Q: What does DFT (PBEsol) give for AuCu3-type ScIn3 (#221) (+2% (001) biaxial strain)?
A: The calculated band-gap energy is 0.00 eV.

Task: estimate the DFT (PBE) result for a sheet of BiAsS3.
Answer: calculated band-gap energy 1.04 eV

Task: estimate the PW91 result for SiO2 (P6222) (-1.5% uniaxial strain along [0001]).
Answer: calculated band-gap energy 5.64 eV
In the lab, unstrained SiO2 (hexagonal, P3121) shows a band gap of 8.9 eV (direct).

Task: estimate the HSE06@PBE result for LiGeTaO5 (#15) (uniaxially strained by -1.2% along [010]).
Answer: calculated band-gap energy 5.77 eV

Task: estimate the DFT (PBEsol) result for Al2AsSb (#160).
Answer: calculated band-gap energy 0.32 eV

Task: estimate the DFT (PBEsol) result for Ni3Cu3Sn2 (Pmm2) (+3% biaxial strain in the (100) plane).
Answer: calculated band-gap energy 0.00 eV

Q: What does vdW-DF give for Ru2Pt (P-62m)?
A: The calculated band-gap energy is 0.00 eV.

Q: What does HSEsol give for ScPb2SbO6 (#225)?
A: The calculated band-gap energy is 4.06 eV.

Task: estimate the DFT (LDA) result for NiSi3P4 (I-42m) (+1.5% uniaxial strain along [110]).
Answer: calculated band-gap energy 0.17 eV

Q: What does PBE+D3(BJ) give for TiPtS4 (#10) (in the ZrPtS4 lattice)?
A: The calculated band-gap energy is 0.26 eV.

Task: estimate the HSE06@PBE result for Hf2SnGeO8 (#71) (uniaxially strained by +1.2% along [100]).
Answer: calculated band-gap energy 3.77 eV

Task: estimate the r²SCAN+rVV10 result for Sc2GeSiO7 (Cm).
Answer: calculated band-gap energy 4.95 eV

Task: estimate the AM05 result for Pd2GeSi (#123) (in the Ni2GeSi lattice) (remark: doubtful: it relaxed to a cell whose proportions differ from the given one's by over 8%).
Answer: calculated band-gap energy 0.00 eV

Task: estimate the DFT (LDA) result for Ta5TiC6 (#12) (+2.4% (001) biaxial strain).
Answer: calculated band-gap energy 0.00 eV

Q: What does SCAN give for In2GaAlO6 (Cm)?
A: The calculated band-gap energy is 2.41 eV.

Q: What does PBE+D3(BJ) give for Zn2SbBr (P3m1) (+3% uniaxial strain along [1-100])?
A: The calculated band-gap energy is 0.00 eV.

Q: What does PW91 give for NbAsI (#187) (in the NbPI lattice)?
A: The calculated band-gap energy is 0.00 eV.

Q: What does DFT (PBE) give for ZnCdSn2O6 (R3) (at 10 GPa)?
A: The calculated band-gap energy is 1.54 eV.

Task: estimate the HSE06@PBE result for KHSO4 (P21/c).
Answer: calculated band-gap energy 7.54 eV

Q: What does HSE06@PBE give for TaNbO5 (#10)?
A: The calculated band-gap energy is 4.48 eV.

Task: estimate the DFT (PBEsol) result for BeCd3S2Se2 (#156) (+0.5% (11-20) biaxial strain).
Answer: calculated band-gap energy 0.78 eV

Q: What does DFT (LDA) give for Sc2O3 (R3m) (at 4 GPa)?
A: The calculated band-gap energy is 2.84 eV.
Measurements on Sc2O3 (Ia-3) at ambient pressure find a band gap of 5.9 eV (single crystal).

Task: estimate the WC result for TlGaSeTe (Fmmm).
Answer: calculated band-gap energy 0.36 eV

Task: estimate the DFT (PBEsol) result for FeB (#62) (uniaxially strained by -1% along [001]).
Answer: calculated band-gap energy 0.00 eV
Experiment gives unstrained FeB (Pnma) a band gap of 0 eV (a metal, no gap).

Task: estimate the DFT (r2SCAN) result for ScAlO3 (#161).
Answer: calculated band-gap energy 5.31 eV

Q: What does AM05 give for NiCu7In4 (#164)?
A: The calculated band-gap energy is 0.00 eV.

Task: estimate the DFT (PBEsol) result for RbKSe3 (#36) (in the RbKS3 lattice).
Answer: calculated band-gap energy 0.72 eV

Task: estimate the DFT (LDA) result for Na2PtO2 (#71) (-1.2% (001) biaxial strain).
Answer: calculated band-gap energy 1.28 eV

Task: estimate the HSEsol result for a sheet of SnMoSe2Te2.
Answer: calculated band-gap energy 0.00 eV

Q: What does GW (G₀W₀@PBE) give for wurtzite ZnS?
A: The calculated band-gap energy is 3.43 eV.
Experimentally, it has a band gap of 3.91 eV (2H, 2 K, gap at Gamma).

Q: What does DFT (LDA) give for Au5HCl4 (#139) (at 1.5 gigapascals)?
A: The calculated band-gap energy is 0.00 eV.

Task: estimate the DFT (r2SCAN) result for CsPbI2Br (#123).
Answer: calculated band-gap energy 1.36 eV